{"formula": "O2 on a one-atom-thick Zn overlayer on Ru(0001) with 3/8 ML of O adatoms at sites away from the pair", "xc": "PET-MAD (a learned potential)", "O2 dissociation barrier [eV]": 0.00, "O2 dissociative adsorption energy [eV]": -6.00}
{"formula": "Cu Σ5(210) grain boundary (structure 2) with C at interstitial site 1 and O at interstitial site 2", "xc": "PET-MAD (a learned potential)", "segregation energy per defect [eV]": -0.772, "boundary energy [J/m²]": 0.192, "excess volume [Å]": 0.641}
{"formula": "GaH insertion into H3Si-SnH3", "xc": "CCSD(T) at the basis limit", "insertion barrier [kJ/mol]": 41.78, "reaction energy [kJ/mol]": -98.43, "singlet-triplet gap of the attacker [kJ/mol]": 210.59}
{"formula": "Ga-doped a-Ti0.50(Si,Ge)0.50/Si0.5Ge0.5 contact sample 4 (dopant on Si site 1, plane 3, coordination: 3 Ge + 1 Si)", "xc": "a tunnelling model on r2SCAN (VASP, relaxed)", "log10 of the contact resistivity in Ω cm²": -9.24}
{"formula": "a (10-13) grain boundary in Ru with S for its roomy atom and S for its tight atom", "xc": "DFT (r2SCAN)", "segregation energy per defect [eV]": -1.50, "boundary energy [J/m²]": -1.36, "excess volume [Å]": 1.11, "specific resistance [fΩ m²]": 0.7207}
{"formula": "substitutional Se on Ge site 6 (2 Ti, 1 Ge and 2 Si neighbors) in plane 1 of the amorphous Ti0.50(Si,Ge)0.50/Si0.5Ge0.5 contact (wide sample 1)", "xc": "PET-MAD (a learned potential, unrelaxed)", "segregation energy from the bulk [eV]": -1.37}
{"formula": "(10-11) GB in Ru with O inserted in interstice 2", "xc": "LDA (SIESTA, on a learned potential's structure, basis: double-ζ polarised, mesh ang: 32, transmission mesh ang: 180)", "specific resistance [fΩ m²]": 0.5349}
{"formula": "a (11-22) grain boundary in Ru with C for its roomy atom and C for its tight atom", "xc": "PET-MAD (a learned potential)", "segregation energy per defect [eV]": -0.221, "boundary energy [J/m²]": 0.236, "excess volume [Å]": 0.653}
{"formula": "Ga(CH3) insertion into H3Si-PH2", "xc": "OrbMol (a learned potential, on PBE0 structures)", "binding energy of the complex [kJ/mol]": 8.52, "reaction energy [kJ/mol]": -94.44}
{"formula": "Sn-on-Si substitution with 6 Ti and 2 Si neighbours in the film of the a-Ti0.62Si0.38-on-Si contact (site 11, sample 2)", "xc": "r2SCAN (VASP, relaxed)", "segregation energy from the bulk [eV]": 0.448, "shift of the electron barrier [eV]": -0.00538, "volume added by the dopant [Å³]": 9.48}
{"formula": "Cu Σ3(112) grain boundary with S at interstitial site 1 (3-fold supercell)", "xc": "PET-MAD (a learned potential)", "segregation energy per defect [eV]": 0.00773, "boundary energy [J/m²]": 0.655, "excess volume [Å]": 0.552}
{"formula": "a Σ5(310) grain boundary in Mo with B in hole 1 and C in hole 3", "xc": "PET-MAD (a learned potential)", "segregation energy per defect [eV]": -2.04, "boundary energy [J/m²]": -2.51, "excess volume [Å]": 0.718}
{"formula": "B(OH) insertion into H3Si-SiH2OH", "xc": "ωB97M-V (PySCF, def2-TZVPD)", "reaction energy [kJ/mol]": -181.60, "singlet-triplet gap of the attacker [kJ/mol]": 310.88}
{"formula": "O adsorbed on monolayer Fe on Au/Ag(111) under -4.8% strain", "xc": "BEEF-vdW (Quantum ESPRESSO)", "O adsorption energy at 1/4 ML [eV]": -3.67, "O adsorption energy from 1/4 to 1/2 ML [eV]": -3.06, "O adsorption energy from 1/2 to 1 ML [eV]": -2.05, "change in work function at 1/4 ML [eV]": 0.32, "upright O vibration at 1/4 ML [cm⁻¹]": 360}
{"formula": "S for Si in plane 2 (site 4, with 1 Co and 4 Si as neighbours) at a contact of amorphous Co0.50Si0.50 on Si, sample 2", "xc": "DFT (r2SCAN)", "volume added by the dopant [Å³]": 6.00, "energy left once the dopant is taken out [eV]": 0.00027, "volume change left once the dopant is taken out, in size [Å³]": 0.040}
{"formula": "Si⁴⁺–O–Si⁴⁺ diffusion path of antimony across site 1 (Si–O–Si = 119°) in a-SiO2 structure A", "xc": "r2SCAN (VASP, relaxed)", "formation energy relative to the atom in crystalline Si [eV]": 3.17, "energy change in the hop [eV]": -0.348}
{"formula": "W Σ3(111) GB with interstitial H at site 1", "xc": "DFT (r2SCAN)", "segregation energy per defect [eV]": -1.12, "boundary energy [J/m²]": 1.58, "excess volume [Å]": 0.385, "specific resistance [fΩ m²]": 1.402}
{"formula": "As-on-Si defect in atomic layer 2 (site 1, next to 4 Si atoms) of the Si/amorphous Ti0.50Si0.50 junction, sample 15", "xc": "HSE06 + spin-orbit coupling", "segregation energy from the bulk [eV]": -0.559, "shift of the electron barrier [eV]": -0.340}
{"formula": "Sb-doped a-Ti0.50Si0.50/Si contact sample 23 (dopant on Si site 4, layer 2, coordination: 2 Ti + 3 Si)", "xc": "r2SCAN (VASP, relaxed)", "segregation energy from the bulk [eV]": -1.45, "shift of the electron barrier [eV]": -0.222, "volume added by the dopant [Å³]": 8.14}
{"formula": "S-doped a-Ti0.50(Si,Ge)0.50/Si0.5Ge0.5 contact (sample 19, dopant on Ge site 4 in plane 1, next to 2 Ti, 2 Ge and 1 Si)", "xc": "r2SCAN (VASP, relaxed)", "segregation energy from the bulk [eV]": -2.13, "shift of the electron barrier [eV]": -0.361, "volume added by the dopant [Å³]": -2.26}
{"formula": "Ge hop via Si³⁺-O-Si⁴⁺ at the Si(111)–SiO2 interface (model A, crossing site 3, ∠Si-O-Si = 124°, ε = -1.0%)", "xc": "HSE06 (CP2K, on a learned potential's structure, spin orbit: False)", "formation energy relative to the atom in crystalline Si [eV]": 4.46, "energy change in the hop [eV]": 1.17}
{"formula": "O adsorbed on monolayer Al on Mo/Ti(0001) under -4.5% strain", "xc": "HSE06 (our DFT code, free layers: 2, layers: 5, vacuum ang: 18)", "O adsorption energy at 1/4 ML [eV]": -4.09, "O adsorption energy from 1/4 to 1/2 ML [eV]": -5.40, "O adsorption energy from 1/2 to 1 ML [eV]": -4.72, "change in work function at 1/4 ML [eV]": -0.14}
{"formula": "Cu Σ3(112) GB (variant 2) + O_i at site 1", "xc": "PET-MAD (a learned potential)", "segregation energy per defect [eV]": -0.678, "boundary energy [J/m²]": 0.698, "excess volume [Å]": 0.373}
{"formula": "Si hopping along Si⁰-Si³⁺-O at a Si(001)/SiO2 interface, model A (entry 1: Si-Si 2.39 Å, Si-O-Si 118°) at +3.7% strain", "xc": "HSE06 (CP2K, on a learned potential's structure, mesh: 2)", "energy change in the hop [eV]": 1.60, "migration barrier [eV]": 2.13}